At the rev-vdW-DF2 level, the band of the O-H stretch of hydrogen-bonded OH2 bonded to Al (the highest in wavenumber of 6 such; one mode per cell) on AlN(0001) with H$_{2}$O on one quarter of the topmost Al atoms and OH on all the others (1.0 nm² cell) (remark: not checked against measurements; the slab has an unscreened polarization field) shows an infrared band strength per cell for out-of-plane polarisation of 3.4 km/mol.

At the rev-vdW-DF2 level, the band of the N-H stretch of NH bonded to Hf and Si (one mode per cell) at the reacting site after the step N-H* + HfCl4 → N-HfCl3* + HCl on 2×1-reconstructed (100) face of silicon with each row consisting of identically oriented NH$_{2}$–Si–Si–H dimers (1.2 nm² cell) (remark: not checked against measurements; the product may have lower forms) shows an infrared band strength per cell for out-of-plane polarisation of 0.1 km/mol.

At the rev-vdW-DF2 level, the band of the N-C stretch of CH2 bonded to C and N (mixed with the N-C stretch of CH3 bonded to N; skeletal bend at Hf bonded to five N; 2 modes per cell) at the reacting site after the step N-H* + Hf(NEtMe)4 → N-Hf(NEtMe)3* + HNEtMe on α-cristobalite SiO2(101) with 4.9 NH2 per nm² (1.6 nm² cell) (remark: not checked against measurements; one of several forms of this termination; the product may have lower forms) shows an infrared band strength per cell for out-of-plane polarisation of 34 km/mol.

At the HSE06-D3(BJ) level, the band of the antisymmetric N-H stretch of weakly hydrogen-bonded NH2 bonded to Si (2 modes per cell) at the reacting site before the step N-H* + SiMe3Cl → N-SiMe2Cl* + CH4 on β-Si$_{3}$N$_{4}$(0001) functionalized with NH$_{2}$ at 6.0/nm² and NH at 6.0/nm² (1.5 nm² cell) (remark: not checked against measurements) shows an infrared band strength per cell for out-of-plane polarisation of 10 km/mol.

At the GGA-PBEsol level, the band of the bend of CH bonded to two C (mixed with the bend of NH bonded to C and Hf; C-C stretch of CH bonded to two C; the 3rd highest in wavenumber of 9 such; one mode per cell) at the reacting site after the step OH* + aniline → NHPh* + H2O on hydroxylated (-111) surface of monoclinic HfO$_{2}$ with 2.3 terminal OH/nm² and 2.3 bridging OH/nm² (1.3 nm² cell) (remark: not checked against measurements; the product may have lower forms) shows an infrared band strength per cell for out-of-plane polarisation of 22 km/mol.